We ran ωB97X-D3(BJ) on gaseous Sb(OH)(OiPr)2 (name: hydroxodiisopropoxoantimony) and found that its Hirshfeld charge on Sb is 0.59 e, its sum of Hirshfeld atomic charges over the OH ligand is -0.20 e, its least positive Hirshfeld charge on one isopropoxo ligand is -0.20 e and its most positive Hirshfeld charge on one isopropoxo ligand is -0.19 e.